{"formula": "monoclinic Na2NiTiO4", "sg": "P2/m", "case": "neutral point defect Ni_Na (site 2 of 2), 32-atom cell, from the pure elements", "xc": "GGA-PBE", "remark": "doubtful: the cell's symmetry or starting geometry may have kept it from a lower structure", "formation energy [eV]": 3.92}
{"formula": "orthorhombic Cs3RbCl4", "sg": "Cmmm", "case": "neutral point defect Cl_i, 32-atom cell, from the pure elements", "xc": "MACE-MPA-0 (machine-learned potential)", "formation energy [eV]": 0.52}
{"formula": "monoclinic Ba2SrTi3O9", "sg": "Pm", "case": "neutral point defect Va_O (site 1 of 9), 30-atom cell, from the pure elements", "xc": "r²SCAN", "formation energy [eV]": 5.88}
{"formula": "hexagonal Li4Sr", "sg": "P63/mmc", "case": "neutral point defect H_i, 30-atom cell, Li-rich", "xc": "vdW-DF", "remark": "doubtful: it includes the strain energy of another functional's geometry", "formation energy [eV]": -0.81}
{"formula": "hexagonal AuCuSn2", "sg": "P-6m2", "case": "neutral point defect Va_Au, 32-atom cell, from the pure elements", "xc": "GGA-PBEsol", "remark": "doubtful: it includes the strain energy of another functional's geometry", "formation energy [eV]": 1.18}
{"formula": "trigonal W2Mo", "sg": "P-3m1", "case": "neutral point defect Va_W, 27-atom cell, Mo-rich", "xc": "PET-OMAD-S (machine-learned potential)", "formation energy [eV]": 3.36}
{"formula": "CuAu-ordered GaAlAs2", "case": "neutral point defect Al_Ga, 32-atom cell, from the pure elements", "xc": "GGA-PBE", "formation energy [eV]": -0.28}
{"formula": "tetragonal Sr2RuNbO6", "sg": "I4/m", "case": "neutral point defect Va_Sr, 30-atom cell, from the pure elements", "xc": "SevenNet-l3i5 (machine-learned potential)", "formation energy [eV]": 4.66}
{"formula": "GeSiCSn", "sg": "P3m1", "case": "neutral Ge vacancy, 36-atom cell, from the pure elements", "xc": "PET-OMat-S (machine-learned potential)", "formation energy [eV]": 1.90}
{"formula": "trigonal AlBN2", "sg": "P3m1", "case": "neutral point defect B_N (next to 1 Al and 3 B), 36-atom cell, from the pure elements", "xc": "PET-OMat-S+D3(BJ) (machine-learned potential)", "formation energy [eV]": 5.00}
{"formula": "tetragonal Bi2Pd", "case": "neutral point defect Va_Bi, under -1.2% of biaxial strain in the (001) plane, 27-atom cell, Bi-rich", "xc": "rev-vdW-DF2", "formation energy [eV]": 0.47}
{"formula": "trigonal Al2Ni", "sg": "P-3m1", "case": "neutral point defect Va_Al, 27-atom cell, Ni-rich", "xc": "MACE-MPA-0 (machine-learned potential)", "formation energy [eV]": 0.90}